DFT results

## wurtzite AlN with Mg on 16.7% of the cation sites and Ta on 8.33% of the cation sites, (0001) film at -1% biaxial strain, one quasi-random Al36Mg8Ta4N48 cell
r²SCAN+rVV10 results
mean Born effective charge of nitrogen at right angles to the c axis: -2.55 e
mean BEC of N along c: -2.72 e

## pristine α-Al2O3(0001), gain peak (mostly the C-H stretch of CH3 bonded to N; the 3rd highest in wavenumber of 3 such) in the infrared difference spectrum (after less before, reacting groups only, field normal to the surface, 20 cm-1 line width) of the step SiMe3(NMe2) → SiMe3* + NMe2*, A_cell = 1.4 nm²
r²SCAN+rVV10 results
remark: such values missed their lab check in r2SCAN+rVV10; the product may have lower forms
ν̃_harm: 2862 cm^-1

## bare (111) face of copper, reaction Hf(NEtMe)4 → Hf(NEtMe)3* + NEtMe* (Hf(NEtMe)4 = tetrakis(ethylmethylamido)hafnium) at a full inhibitor layer of ethanol (bound by EtOH → C2H5O* + ½ H2; 4.7 per nm²), slab cell with a surface area of 1.48 nm²
optB88-vdW//r²SCAN+rVV10 results
remark: not checked against measurements; from a constrained structure, not a true saddle; the inhibitors move aside, over an unknown barrier
apparent activation energy relative to the separated reactants: 0.00 eV
energy barrier with respect to the adsorbed state: 0.97 eV
ΔE‡ shift of the TS level by the inhibitor (inhibited − uninhibited, best site on each): 1.10 eV

## bond-switching model of amorphous SiO2 at normal density, reaction Si-O + HF → Si-F + H-O of one molecule with one Si-O bond, transition state of the reaction at one 1.64 Å bond chosen for a low-energy saddle point, where the Si under attack has 4 O neighbours and the leaving O has 2 Si, its other bond lying at 129° to this one
r²SCAN+rVV10 results
remark: the glass is a bond-switching model; the highest of 2 saddles
imaginary wavenumber ν̃‡ with the spectator glass atoms fixed: 546 cm^-1
internuclear distance r between the attacked silicon and the leaving oxygen: 1.78 Å
distance between the attacked Si and the F of the molecule: 1.93 Å
distance d(F–H) between the molecule's F and the H being transferred: 1.19 Å
distance between the leaving O and the transferred H: 1.17 Å

## bare Co(0001), reaction Hf(NMe2)4 → C8H23HfN4* + H* (by C-H scission; Hf(NMe2)4 = tetrakis(dimethylamido)hafnium) at a full inhibitor layer of bis(dimethylamino)dimethylsilane (bound by SiMe2(NMe2)2 → SiC6H17N2* + ½ H2; 0.7 per nm²), 1.47 nm² cell, gas at 10 Pa
transition-state theory on r²SCAN+rVV10 results
remark: not checked against measurements; with estimated vibrations
log10(A / s⁻¹) for the reaction from the adsorbed state at 250 °C: 13.1
log10 of the rate constant from the adsorbed state in s⁻¹ at 250 °C: -1.6

## polar o-Hf0.5Zr0.5O2 (Pca2_1) with a cation sublattice that is 12.5% Mo and 6.25% vacant, the vacancies compensating the Mo, zero stress, one Zr14Hf12Mo4O64 SQS supercell, coherent switching path through the t-phase
r2SCAN meta-GGA results
remark: not checked against measurements; the tetragonal structure is distorted
polarization switching barrier: 73.6 meV per formula unit
ΔE between final and initial polarization states, E_final − E_initial, with dopants kept on their original sites: 27.2 meV per formula unit
½ΔP on switching, c-axis component: 31.1 μC cm⁻²

## gas-phase reaction ZnHMe → ZnH + Me
r²SCAN-D4//PBE0-D3(BJ) results
remark: the same calculation in ωB97M-V missed its lab check
bond dissociation enthalpy (BDE) at 298 K: 288.8 kJ mol⁻¹

## the gas-phase dissociative ionization e⁻ + SiCl3(O2CH) → SiCl3 + O2CH⁺ (rearranged) + 2 e⁻
CCSD(T)//ωB97X-D3(BJ) results
remark: not checked against measurements
thermochemical reaction threshold ΔE(0 K): 12.63 eV

## Pd2B (Pnnm)
r2SCAN meta-GGA results
remark: not checked against measurements
ballistic conductance per unit area across the (111) plane: 0.557 ×10¹⁵ S/m²
average Sharvin conductance per unit area over all plane orientations: 0.629 ×10¹⁵ S/m²

## O solute atom at the [1-10]-axis Σ3 symmetric tilt CSL boundary on the (111) plane of bcc Mo, most stable solute configuration, Γ = 1/0.69 atoms/nm²
r2SCAN meta-GGA results
nearest Mo neighbor distance of the O solute: 2.12 Å
Bader charge of solute O: -1.25 e
Voronoi volume of the O solute: 11.0 Å³

## gas-phase reaction cyclo[C(CCH)CHCHCHCHCH] → cyclo[C(CCH)CHCCHCHCH] + H
PBE0-D3(BJ) results
reaction enthalpy ΔrH at T = 298 K: 458.0 kJ mol⁻¹
ΔS at 298 K and 1 bar: 126 J/(mol K)

## adsorbate-free Ru (0001) facet, Cl atom (bonded to Si) of intact adsorbed SiCl4, at a coverage of 0.99/nm²
PBEsol ΔSCF on r²SCAN+rVV10 geometries results
remark: not checked against measurements; at best metastable, as a reacted form is lower; a charge-transfer final state, so the main line may lie higher
Cl 2p3/2 XPS chemical shift referenced to Cl bonded to Si in the free SiCl4 molecule after addition of the adsorbate-free surface's work function: -0.97 eV